With GGA-PBEsol, we obtain for LaOH [F-43m, no. 216] a calculated VBM–CBM gap of 3.4 eV.
Calculations on CoPd2Mn [I4/mmm, no. 139] with GGA-PBEsol yield a volume per atom of 13 Å³/atom.
Calculations on TaSn2PtTe8 [P3m1] with revTPSS yield a DOS near E_F (about ±0.4 eV) of 0.493 states/eV per atom.
Calculations on Ni2AuIn [P4/mmm] (-0.75% biaxial strain in the (100) plane) with LAK yield a DOS near E_F (about ±0.2 eV) of 0.300 states/eV per atom and a Fermi-surface average of v_F of 4.198 10⁵ m/s.
Calculations on Cr3Fe7Ni2Pd2 [P4mm] with GGA-PBEsol (remark: doubtful) yield a net magnetic moment μ of 0.9 μB per atom.
Calculations on Mo4TaZr [Cmmm, no. 65] (+1.2% shear strain between [010] and [001]) with WC yield a DOS near E_F (about ±0.2 eV) of 0.538 states/eV per atom.
Calculations on La2BaO4 [Cmcm, no. 63] (-0.75% uniaxial strain along [100]) with vdW-DF2 yield an effective mass of electrons of 0.77 mₑ.
Calculations on RbPtO6I [P312] (on the lattice of KPtO6I) with TM yield a calculated VBM–CBM gap of 2.4 eV.